r²SCAN+rVV10 predicts that a free-standing (100) film of 6 cation layers cut from polar orthorhombic (Pca21) HfO2 (polar axis c, 1×2 cell, bare, doped with 1 Nb for Hf and 1 N for O per 51 Å² cell, dopants in the outermost cation layer) (remark: this method missed its lab check; the doped film is only metastable; the doped film is only metastable with the dopants in the middle) has a Nb segregation energy relative to the central layer of the film, negative for favorable segregation of -0.888 eV per Nb.